Calculated properties

With rev-vdW-DF2, we obtain for the reaction RhCl(PF3)2* → Rh(PF3)2* + Cl* on Rh(111) precovered with 2.5 Cl per nm² (1.57 nm² cell) a Rh–Cl distance in the transition state, breaking bond of 2.96 Å, a modulus of the imaginary harmonic frequency of the transition structure on a rigid slab of 15 cm^-1, a net Bader charge of the adsorbate at the transition state of -0.38 e and a zero-point energy contribution to the forward activation barrier of -0.01 eV.
Calculations on the reaction RhCl(CO)2* + Si* → Rh(CO)2* + SiCl* on Si-terminated MnP-type RhSi(011) (axes b < a < c) with rev-vdW-DF2 yield a Rh–Cl distance in the transition state, breaking bond of 2.68 Å, a forming Cl-Si bond distance at the TS of 2.63 Å, a modulus of the imaginary harmonic frequency of the transition structure on a rigid slab of 78 cm^-1, a net Bader charge of the adsorbate at the transition state of -0.30 e and a zero-point energy contribution to the forward activation barrier of -0.01 eV.